We ran DFT-PBEsol on LiGa [Fd-3m, No. 227] (on the lattice of LiAl) and found that its mean Fermi velocity is 6.383 10⁵ m/s, its Drude plasma energy (mean over directions) is 3.425 eV and its resistivity times mean free path, ρλ (mean over directions) is 33.08 10⁻¹⁶ Ω m².
When VFeB [P-62m, No. 189] is calculated with DFT-PBEsol, the formation energy is -0.64 eV/atom.
We ran LDA (VWN) on VSnTe4 [P3m1, No. 156] (spins ferromagnetic) and found that its density of states within about 0.4 eV of the Fermi level is 0.793 states/eV per atom, its spin polarisation near the Fermi level is 43.17 % and its largest spin moment on one atom is 1.510 μB.
We ran AM05 on KLaHf2O6 [Amm2] and found that its computed smallest direct gap is 3.627 eV.
We ran PBE+U on Mn2Ti2Sb2O11 [C2/m, No. 12] and found that its volume is 12.1 Å³/atom.
We ran DFT-PBEsol on V4Ag5 [I4/mmm, No. 139] and found that its density of states within about 0.2 eV of the Fermi level is 0.638 states/eV per atom.
When AlB3N4 [R3m] (at 3 GPa) is calculated with LAK, the computed band gap is 3.86 eV.
We ran PBEsol+D3 on Mg3H4O5 [P-3m1, No. 164] (+2.4% uniaxial strain along [1-100]) and found that its hole mass (harmonic mean over directions) is 1.186 m_e.
When CdZnW2O8 [P2] (-1% biaxial strain in the (001) plane) is calculated with PBE0@PBE, the computed band gap is 5.41 eV.
Experiment gives TaC (B1, Fm-3m) a shear modulus of 220 GPa (300 K). Experiment gives TaC (Fm-3m) a Young's modulus of 560 GPa. We ran PET-MAD-S 1.6 (machine-learned potential) on TaC [F-43m] and found that its shear modulus (Hill average) is 79.65 GPa, its Young's modulus (Hill average) is 213.7 GPa and its energy relative to the rocksalt structure is 491.3 meV/atom.
When CuCd [Pm-3m] is calculated with r²SCAN+rVV10, the computed band gap is 0.00 eV.
We ran DFT-PBE on Ba2ZrSnO6 [P4/mmm, No. 123] (P4/mmm order with 33% unlike pairs) and found that its volume is 14.8 Å³/atom.